Calculated properties

monoclinic hafnium(IV) oxide, complex formed by a La dopant on a Hf site and a W dopant on a Hf site, charge 0, spin 1/2, about C1 symmetry, nucleus: Hf with 7 O at 2.04 to 2.22 Å, 3.38 Å from the atom with the most spin
functional: DD-PBE0 on HSE06 geometries
remark: hardly checked against measurements for such a metal; the isotropic part lacks core polarization
isotropic ¹⁷⁷Hf hyperfine coupling a: 25.5 MHz
axial ¹⁷⁷Hf hyperfine coupling b (A∥ = a + 2b): 0.84 MHz